First-principles data

| Formula | Space group | Case | Method | Result |
|---|---|---|---|---|
| Y2C2HCl | Cm | - | r²SCAN+rVV10, harmonic | lowest Γ-point optical phonon frequency (r2SCAN, negative if imaginary) 99 cm-1; highest Γ-point phonon frequency without LO-TO splitting (r2SCAN) 1511 cm-1; lowest wavenumber of the cell-doubling phonons calculated with r2SCAN (negative if imaginary) 39 cm-1; frequency of the leading phonon instability in r²SCAN (negative, 0 if no mode is unstable) 0 cm-1; highest frequency in the r²SCAN phonon dispersion 1511 cm-1; mean vibrational frequency from the r²SCAN functional 422 cm-1 |
| RbNaMg2F6 | R3 | element: Na | r²SCAN, harmonic | lowest Γ-point optical phonon frequency (r2SCAN, negative if imaginary) 60 cm-1; highest Γ-point phonon frequency without LO-TO splitting (r2SCAN) 496 cm-1; lowest wavenumber of the cell-doubling phonons calculated with r2SCAN (negative if imaginary) 61 cm-1; frequency of the leading phonon instability in r²SCAN (negative, 0 if no mode is unstable) 0 cm-1; highest frequency in the r²SCAN phonon dispersion 556 cm-1; mean vibrational frequency from the r²SCAN functional 256 cm-1 |
| KBr2Cl | P2/m | - | r²SCAN+rVV10, harmonic | lowest Γ-point optical phonon frequency (r2SCAN, negative if imaginary) 39 cm-1; highest Γ-point phonon frequency without LO-TO splitting (r2SCAN) 253 cm-1; lowest wavenumber of the cell-doubling phonons calculated with r2SCAN (negative if imaginary) -16 cm-1; frequency of the leading phonon instability in r²SCAN (negative, 0 if no mode is unstable) -16 cm-1; highest frequency in the r²SCAN phonon dispersion 261 cm-1 |
| SrPdH3 | Pm-3m | - | r²SCAN, harmonic | lowest Γ-point optical phonon frequency (r2SCAN, negative if imaginary) 130 cm-1; highest Γ-point phonon frequency without LO-TO splitting (r2SCAN) 1034 cm-1; lowest wavenumber of the cell-doubling phonons calculated with r2SCAN (negative if imaginary) 93 cm-1; frequency of the leading phonon instability in r²SCAN (negative, 0 if no mode is unstable) 0 cm-1; highest frequency in the r²SCAN phonon dispersion 1057 cm-1; mean vibrational frequency from the r²SCAN functional 543 cm-1 |